First-principles data

formula  symmetry  theory  result
SnNbS2Se2  P3m1  PBE+D3(BJ)  elastic constant C33 43.92 GPa; elastic constant C44 11.07 GPa; Poisson's ratio (Hill average) 0.244
Pb<sub>2</sub>HfZrO<sub>6</sub> (lead hafnium zirconium oxide)  P4/mmm, No. 123  DFT (LDA)  lattice constant a 4.095 Å; lattice constant c 8.193 Å; density 9.426 g/cm³; mean distance to the nearest neighbour 2.212 Å